Calculated properties

vacancy-compensated Nd-doped Pca2₁ ZrO$_2$, Nd on 6.25% of cation sites and vacancies on 1.56% of O sites (film orientation (001), biaxial strain -2%, one Zr$_{30}$Nd$_2$O$_{63}$ SQS, switching path: uniform, polar ↔ spacer layer swap) was studied in PBEsol (remark: not checked against measurements), where its switching barrier E$_b$ equals 35.1 meV per formula unit, its reaction energy of polarization switching, E$_{final}$ − E$_{initial}$, without dopant rearrangement equals 29.0 meV per formula unit and its spontaneous polarization P$_s$ (half the switched charge along c) equals 52.0 μC/cm².
The band of the bend of OH bonded to Si (mixed with the Si-O stretch of OH bonded to Si; motion of the slab's own bonds; the 3rd highest in wavenumber of 3 such; 2 modes per cell) at the reacting site before the step Hf-O-H* + TiCl4 → Hf-O-TiCl3* + HCl (earlier: HfCl4 binds at O-H and loses Cl as HCl, then H2O replaces the grafted group's Cl with OH, releasing HCl (three times)) on hydroxylated α-cristobalite SiO$_2$(101) (single silanols, 4.9 OH/nm²) (slab model with a cell area of 1.6 nm²) was studied in PBEsol (remark: such values missed their lab check in r2SCAN+rVV10), where its ω$_{harm}$ (intensity-weighted mean) equals 879 cm⁻¹.
The Mn$_\text{Sc}$ defect in cubic O$_3$Sc$_2$ (at the 8a Wyckoff position with 6 O nearest neighbours, average distance 2.12 Å) was studied in DD-RSH-CAM (remark: this charge state isn't settled), where its d$_{min}$(Mn–O), q = +4 equals 1.86 Å, its manganese displacement from the lattice site in the +4 charge state equals 0.10 Å, its d$_{min}$(Mn–O), q = +1 equals 1.94 Å, its manganese displacement from the lattice site in the +1 charge state equals 0.00 Å, its d$_{min}$(Mn–O), q = 0 equals 1.98 Å and its manganese displacement from the lattice site in the 0 charge state equals 0.00 Å.
wurtzite AlN co-doped with Mg (25% of cation sites) and V (12.5% of cation sites) (fully relaxed, one Al$_{30}$Mg$_{12}$V$_6$N$_{48}$ SQS, lowest unconstrained polarization switching pathway found for 48 f.u.) was studied in HSE06 on r2SCAN+rVV10 geometries, where its calculated bandgap (at the transition state) equals 1.58 eV.
Within RPBE//rev-vdW-DF2, the decomposition of CH$_3$CH$_2$CH$_2$C* into CH$_3$CH$_2$CHC* and H* over Ni/Si-terminated NiSi(010) (lattice constants ordered b < a < c) (remark: not checked against measurements) is found to have a surface reaction energy ΔE, each adsorbate in its own cell of -0.06 eV.
C on O's site next to Sn on Hf's site in monoclinic HfO2 (space group P21/c) (on the O site with 3 Hf neighbours at a mean 2.08 Å, net spin 0 μB at charge +2 and 1 μB at charge +1, in a metastable form at charge +1) was studied in HSE06 (remark: it has rearranged away from the named sites; one charge is never the lowest (negative U); from an extrapolated curve; such barriers missed their lab check, and real ones can be far lower), where its classical electron trapping barrier from configuration-coordinate potential energy curves, defect charge +2 before capture equals 0.01 eV.
Within HSE06-D3(BJ)//r2SCAN+rVV10, the reaction O-H* + Al(acac)3 → O-Al(acac)2* + Hacac (first ligand exchange) on hydroxylated α-Al$_2$O$_3$ (0001) with a bridging OH density of 15.3 nm⁻² (computational cell spanning 1.37 nm^2) (remark: not checked against measurements; other bonds change too) is found to have a ΔE$_{rxn}$ (separated reactants → separated products) of -0.21 eV, a reaction energy from isolated reactants to adsorbed products (before desorption) of -0.63 eV and a desorption energy of the gas-phase product of 0.42 eV.
Within r2SCAN on r2SCAN+rVV10 geometries, a surface Cu atom (bonded to 9 Cu, and to N of the adsorbate; 0.2 Å above the adsorbate-free surface's top heavy atom) beside intact adsorbed SiMe3(NH2) on pristine Cu(111) (adsorbed at an areal density of 1.14/nm²) is found to have a Bader effective charge of copper in the ground state of 0.17 e and a net Bader charge of the core-ionized copper atom, core-hole charge included of 0.67 e.
a single adatom of Mg at a step of type A (square microfacet) on Ni(111) was studied in transition-state theory on RPBE (remark: the same calculation in r2SCAN+rVV10 missed its lab check on barriers; only a scale, as the barrier is under 3 kT), where its k$_{edge}$ per path for hopping along the step foot (T = 400 °C) equals 2.4e+11 s⁻¹.
The I$_\text{i}$ defect in cubic Al$_2$Pt (space group Fm$\bar{3}$m) (ground-state site, kick-out geometry with I on the Pt site, I neighbors: 8 Al and 1 Pt, matrix Pt shifted off-lattice, I source: HI, by-product: H$_2$) was studied in PBEsol on rescaled r2SCAN geometries (remark: not checked against measurements; the lowest interstitial has a host atom off its site, which may take a high barrier to reach; in the undisturbed crystal it would dissolve less, bind to vacancies much more strongly and perhaps move faster), where its E$_{sol}$ (no ZPE) equals 1.85 eV and its energy of solution corrected for zero-point vibrations using r2SCAN frequencies equals 1.86 eV.
gaseous Cu(acac)2 (name: bis(acetylacetonato)copper) was studied in binary-encounter-Bethe (BEB) theory on G0W0 levels//ωB97X-D3(BJ) (remark: not checked against measurements), where its maximum total EI cross section equals 34.5 Å² and its electron energy at the ionization cross section maximum equals 85 eV.
a free-standing (110) film of 6 cation layers cut from tetragonal (P42/nmc) Hf0.5Zr0.5O2 (indexed on a 3.6 × 3.6 × 5.2 Å cell, Hf and Zr in alternate planes, with 2 HF taken up on each face per 26 Å² cell) was studied in LDA on r2SCAN+rVV10 geometries (remark: not checked against measurements; the bare film is only metastable; it may have no barrier to the lower form; only metastable), where its energy of adsorption on the initially bare film, per HF (negative when energetically favoured) equals -2.802 eV.
Within rev-vdW-DF2//r2SCAN+rVV10, the etch step (*N)2(*NH)SiF + H2O(g) → (*N)(*NH)SiF(OH) + *NH (H2O breaking the Si-N back bond (to *N)) on (0001) face of beta-Si$_3$N$_4$ bearing 6.0 fluorine atoms and 6.0 NH groups per square nanometer (lateral cell size: 1.50 nm²) (remark: not checked against measurements) is found to have an E$_{ads}$ of the reactant (negative if bound) of -0.39 eV, an E$_{rxn}$ (product minus isolated reactants) of 0.82 eV and a reaction energy ΔE at the best site identified (product minus isolated reactants) of 0.12 eV.
the gas-phase silylation Ni(dmap)2 + SiH2Cl2 → Ni(SiHCl2)(dmap) + Hdmap (Hdmap: 1-dimethylamino-2-propanol, dmap: 1-dimethylamino-2-propoxide) was studied in ωB97M-V//ωB97X-D3(BJ) (ωB97X-V for some structures) (remark: not checked against measurements), where its enthalpy of the activated complex at 298 K relative to the separated-reactant asymptote (triplet route, elementary step 1 of 2) equals 40.8 kJ mol⁻¹.
Within r2SCAN + T-matrix and Boltzmann transport, the Sb$_\text{Zn}$ defect in OZn (defect charge +2, spin moment 1 μ$_B$, 1×10²⁰ defects per cm³, phonon-electron scattering not included) (remark: this method missed its lab check on dopants that give free carriers; the defect's scattering is probably a little low; leaves out scattering by the defect's spin or reorientation) is found to have a κ$_{lat}$ perpendicular to c at 300 K of 18.3 W/m·K and a κ$_L$ ∥ c at 300 K of 20.0 W/m·K.
Hf at the Σ5 (210)[001] symmetric tilt grain boundary in bcc Mo (one solute atom per 0.89 nm²) was studied in r2SCAN (remark: only its sign was checked against measurements), where its Rice-Wang change in cleavage work per impurity atom (negative when embrittling), impurity left in place on cleavage equals -0.16 eV and its Δ(2γ_int), solute left at its as-cleaved site equals -0.03 J/m2.
Within r2SCAN with semicore states, an In atom (bonded to 6 O at 2.06 to 2.59 Å) in amorphous In-Ga-Zn oxide (In:Ga:Zn = 1:2:1) (defect-free, quenched sample 8) (remark: such values missed their lab check, which had only other elements; a learned potential made the glass) is found to have a ¹¹⁵In NMR quadrupolar coupling parameter C_Q of 228 MHz.
the elementary step TaF$_5$* → TaF$_4$* + F* on the Al termination of Al$_3$Ta(110) at 2.9 nm⁻² I precoverage (periodic surface cell of 1.4 square nanometres) was studied in harmonic transition-state theory on optB88-vdW//rev-vdW-DF2 (remark: the same calculation in rev-vdW-DF2 missed its lab check on clean surfaces' barriers; an adsorbed state may be short-lived), where its log10 of the rate constant of the forward reaction in s⁻¹ at 200 °C equals 12.0, its log10 of the rate constant of the forward reaction in s⁻¹ at 300 °C equals 12.1 and its log10 of the rate constant of the forward reaction in s⁻¹ at 400 °C equals 12.2.
ZrCl$_4$ adsorbed on GaN(10$\bar{1}$0) carrying a single OH on every top-layer Ga and a single H on every top-layer N (associative (non-dissociative) adsorption at 1.01 nm⁻²) was studied in rev-vdW-DF2//r2SCAN+rVV10 (remark: not checked against measurements), where its adsorption energy (negative if bound) equals -2.11 eV.
wurtzite Zn0.67Mg0.33O with Al on 12.5% of the cation sites and compensating vacancies on 6.25% of the cation sites (stress-free, one quasi-random Zn23Mg16Al6O48 cell, uniform polarization reversal through the layered hexagonal structure) was studied in LDA (remark: the same calculation in r2SCAN+rVV10 missed its lab check; real films switch at far lower fields), where its intrinsic coercive field for forward switching, from the steepest slope of the energy path equals 8.6 MV/cm and its intrinsic switching field from the maximum slope of the energy path, backward equals 7.9 MV/cm.
An In atom (bonded to 6 O; 2.66 Å from the defect) at an O vacancy (charge +2; the missing O was bonded to 3 In; nearest metals In at 2.7 Å, In at 2.7 Å, Ga at 2.8 Å, In at 2.9 Å and In at 3.2 Å) in a-InGaO (In:Ga = 1:1) was studied in r2SCAN (remark: not checked against measurements; a learned potential made the glass; without the cell's charged background, about 0.2 eV higher per unit of positive charge; with the core hole its sign may differ), where its ΔE$_B$(In 1s, initial state) with respect to the pristine-film In average equals 0.45 eV and its initial-state In 1s core-level binding energy shift relative to the same atom in the defect-free structure equals 0.33 eV.
Within HSE06 on r2SCAN geometries, an O atom (bonded to 3 In and 1 Zn; 2.76 Å from the defect) at an O vacancy holding one H (charge -1; as H on metal; the missing O was bonded to 2 In and 2 Zn; nearest metals Zn at 1.7 Å, Zn at 2.0 Å, In at 2.3 Å, In at 2.4 Å and Ga at 3.5 Å) in In-Ga-Zn oxide (amorphous, 5:1:3 metal atomic ratio) (remark: such values missed their lab check; a learned potential made the glass; it may ionize in a larger cell; metals trap two of the electrons, and in HSE06 such forms are almost never as stable as charge +1) is found to have a ¹⁷O quadrupole coupling constant (C_Q) of 5.73 MHz.
A C atom (in C14H17Ru; bonded to H, 2 C and Ru; one of 4 alike) of reacted Ru(EtCp)2 (split into C14H17Ru (on Ir) and H (on Ir)) on pristine Ir(111) (adsorbed at an areal density of 0.98/nm²) was studied in r2SCAN ΔSCF on r2SCAN+rVV10 geometries (remark: not checked against measurements; other products may be lower), where its initial-state part of the C 1s shift (relative to C bonded to H, 2 C and Ru in gaseous Ru(EtCp)2, a mean over 8 such atoms, after adding the adsorbate-free surface's work function) equals 2.28 eV.
the reaction Mo(N(CH3)2)* → Mo(CH3NCH2)* + H* on Mo/Si-terminated tetragonal MoSi2(110) was studied in r2SCAN+rVV10//rev-vdW-DF2 (remark: the same calculation in rev-vdW-DF2 missed its lab check; the barrier may be too low, as DFT didn't follow the whole path), where its activation energy (E$_a$) relative to the adsorbed reactant state equals 0.59 eV.